Compound & Symmetry & System & Theory & Result \\
\hline
Tl2TiSi3O9 & P63/m & - & r2SCAN & minimum silicon–oxygen bond distance d_min 1.60 Å; minimum titanium–oxygen bond distance d_min 1.96 Å; minimum thallium–oxygen bond distance d_min 2.88 Å \\
Ni3PtSi4 & Pm & - & r2SCAN & lightness in the CIE L*a*b* color space 75; CIE 1976 a* coordinate -2; b* 1; colour coordinate C* (CIELAB) 3 \\
orthorhombic Ni2MnS4 & Imma, orthorhombic & - & r2SCAN & Ni 3d partial density of states at the Fermi level per eV per Ni atom 0.58; Mn 3d partial density of states at the Fermi level per eV per Mn atom 0.18; S 3p partial density of states at the Fermi level per eV per S atom 0.29 \\
orthorhombic LaFeAs2 & Pmma, orthorhombic & - & r2SCAN & average QTAIM charge of La 1.57 e; average QTAIM charge of Fe 0.41 e; average QTAIM charge of As -0.99 e \\
cubic Fr2NaVCl6 & Fm-3m, cubic & - & r2SCAN+U+rVV10 & depth of the other spin channel's band edge below the valence band maximum 0.78 eV; spin splitting between the conduction band edges 1.18 eV \\
rhombohedral BaYSe2 & R-3m, rhombohedral & - & r2SCAN+rVV10 & 5p orbital population per Ba atom (occupied states) 6.0; centroid of the occupied Ba 5p PDOS (E_F = 0) -14.50 eV; 4d orbital population per Y atom (occupied states) 2.1; 4p orbital population per Se atom (occupied states) 5.0; centroid of the occupied Se 4p PDOS (E_F = 0) -4.44 eV \\
triclinic C8H10Br2N6Zn & P-1, triclinic & - & r2SCAN+rVV10 & average QTAIM charge of Zn 1.10 e; average QTAIM charge of C 0.69 e; average QTAIM charge of N -1.32 e; average QTAIM charge of H 0.26 e; average QTAIM charge of Br -0.63 e \\
monoclinic Cs2PbUS4 & P2/m, monoclinic & - & HSE06 & calculated E_g (direct) 2.54 eV \\
rhombohedral CaLa2SnO6 & R-3, rhombohedral & Mössbauer hyperfine parameters of 119Sn & r2SCAN & Sn isomer shift relative to CaSnO3 or SnO2 0.12 mm/s; tin quadrupole splitting Δ 0.08 mm/s; EFG V_zz (Sn) -0.98 ×10²¹ V/m²; electric field gradient asymmetry η at the tin nucleus 0.00 \\
Zr2GaSi & P21/m & - & r2SCAN & absorptive part ε_2 of the interband dielectric function averaged from 800 to 2500 nm 22 \\
rhombohedral CaAgTi(PO4)3 & R3c, rhombohedral & - & HSE06 & calculated energy gap 2.09 eV \\
LaGaAl & Pnma & - & r2SCAN & reflectance at 450 nm 57 %; reflectance at 550 nm 54 %; reflectance at 633 nm 54 %; reflectance at 650 nm 55 % \\